{"compound": "ordered Zr2In0.5Al0.5", "space_group": "P-6m2, No. 187", "method": "LDA", "volume per atom [Å³/atom]": 20.3}
{"compound": "ordered InP0.5As0.5", "space_group": "C2/m, No. 12", "method": "r2SCAN", "volume per atom [Å³/atom]": 21.9}
{"compound": "Ba3Al2MoO9", "space_group": "P-3m1", "system": "at 4 GPa", "method": "r2SCAN", "volume per atom [Å³/atom]": 12.1}
{"compound": "ordered PtSe1.2Te0.8", "space_group": "P3m1, No. 156", "system": "under 2 GPa", "method": "r2SCAN+D3(BJ)", "volume per atom [Å³/atom]": 21.3}
{"compound": "Al4NAs3", "space_group": "Amm2, No. 38", "method": "HSE03", "volume per atom [Å³/atom]": 19.2}
{"compound": "CaYRu2Si2", "space_group": "P4mm, No. 99", "method": "HSE06", "volume per atom [Å³/atom]": 19.4}
{"compound": "ordered CdGeAs0.5P1.5", "space_group": "C2, No. 5", "system": "under uniaxial strain of +2% in the [100] direction", "method": "PET-OMat-S (machine-learned potential)", "volume per atom [Å³/atom]": 24.1}
{"compound": "perovskite Ti3AlC", "system": "under uniaxial strain of +0.75% in the [110] direction", "method": "SevenNet-l3i5 (machine-learned potential)", "volume per atom [Å³/atom]": 14.7}